Calculated properties

Crystal, Case, Theory, Remark, Result
Rh(CH2CHCH2)(CO)2(ads) → Rh(CH2CHCH)(CO)2(ads) + H(ads) on Rh(211) at a CO precoverage of 7.5 nm⁻², supercell area of 1.07 nm², harmonic transition-state theory on optB88-vdW//rev-vdW-DF2, "the same calculation in rev-vdW-DF2 missed its lab check on clean surfaces' barriers; the barrier may be too high, as the path starts above the reactants' lowest state; the layer rearranges into a higher form than its reference, and a lower one may exist; may be too fast, as any rise to the separated fragments isn't counted", "log10 of the reactive uptake coefficient at 300 °C, excluding site blocking by the layer 0.0"
reaction chd* → cyclo[CH2CHCHCHCHCH]* + H* on Ru(0001) precovered with 1.3 hfac per nm², "1.59 nm² cell, chd: 1,3-cyclohexadiene, hfac: hexafluoroacetylacetonate", harmonic transition-state theory on optB88-vdW//rev-vdW-DF2, "the same calculation in rev-vdW-DF2 missed its lab check on clean surfaces' barriers; any barrier to entering the layer is left out; may be too fast, as any rise to the separated fragments isn't counted", "log10 of the reactive uptake coefficient at 300 °C, excluding site blocking by the layer 0.0"
surface reaction CH3CH2I(ads) → C2H5(ads) + I(ads) on Ir(111) precovered with 1.9 ethylcyclopentadienyl groups per nm², supercell area of 1.61 nm², harmonic transition-state theory on r2SCAN+rVV10//rev-vdW-DF2, the same calculation in rev-vdW-DF2 missed its lab check on clean surfaces' barriers; any barrier to entering the layer is left out; further bonds break past the saddle, "log10 of the reactive uptake coefficient at 300 °C, excluding site blocking by the layer 0.0"
reaction ScCp2Cl* → Sc(cyclo[CCHCHCHCH])CpCl* + H* on Al/Sc-terminated Al3Sc(111) precovered with 15.3 Al per nm², supercell area of 2.03 nm², harmonic transition-state theory on optB88-vdW//rev-vdW-DF2, "the same calculation in rev-vdW-DF2 missed its lab check on clean surfaces' barriers; the surface itself rearranges; may be too fast, as any rise to the separated fragments isn't counted", log₁₀ of the surface reaction probability per collision from the gas phase at 300 °C -0.9
reaction Ni(tmeda)Cl2* → Ni(CH3N(CH2)CH2CH2N(CH3)CH3)Cl2* + H* on Al/Ni-terminated NiAl(110) precovered with 7.3 CH3 per nm², "1.64 nm² cell, tmeda: tetramethylethylenediamine", harmonic transition-state theory on r2SCAN+rVV10//rev-vdW-DF2, "the same calculation in rev-vdW-DF2 missed its lab check on clean surfaces' barriers; any barrier to entering the layer is left out; may be too fast, as any rise to the separated fragments isn't counted; may be bound too weakly, as this method favours another spin; further bonds break past the saddle", "log10 of the reactive uptake coefficient at 300 °C, excluding site blocking by the layer -7.2"
reaction MoH2(EtCp)2* → MoH2(cyclo[C(CH2CH2)CHCHCHCH])(EtCp)* + H* on Mo(110) precovered with 9.1 H per nm², supercell area of 1.75 nm², harmonic transition-state theory on rev-vdW-DF2, "this method missed its lab check on clean surfaces' barriers; may be too fast, as any rise to the separated fragments isn't counted", "log10 of the reactive uptake coefficient at 300 °C, excluding site blocking by the layer 0.0"
the reaction Co(EtCp)2* → Co(EtCp)* + (EtCp)* on Si-terminated CoSi2(111) precovered with 5.4 Cl per nm², 1.49 nm² cell, harmonic transition-state theory on r2SCAN+rVV10//rev-vdW-DF2, "the same calculation in rev-vdW-DF2 missed its lab check on clean surfaces' barriers; the saddle has no imaginary mode on a rigid slab; any barrier to entering the layer is left out; DFT didn't follow the whole path; the saddle is mainly another motion than the bond's breaking; may be too fast, as any rise to the separated fragments isn't counted", "log10 of the reactive uptake coefficient at 300 °C, excluding site blocking by the layer -5.9"
elementary step Ni(CH2CHCH2)2* → Ni(CH2CHCH2)* + CH2CHCH2* over the Si termination of NiSi2(111) in the presence of preadsorbed hydrogen (7.8 atoms/nm²), supercell area of 1.15 nm², harmonic transition-state theory on RPBE//rev-vdW-DF2, "may be too fast, as any rise to the separated fragments isn't counted", "log10 of the reactive uptake coefficient at 300 °C, excluding site blocking by the layer -7.7"